First-principles data

Q: What does PBEsol on rescaled r²SCAN geometries give for the Zr-Cl pair (Zr on Cu's site and Cl on Cu's site) in Cu (Fm-3m) (108-site supercell, 4.00 Å apart, on lattice sites 3.57 Å apart, sharing no host neighbours) (remark: the same calculation in r2SCAN missed its lab check on indium's pairs in Cu and Ag)?
A: The binding energy (positive for attraction) is -0.165 eV.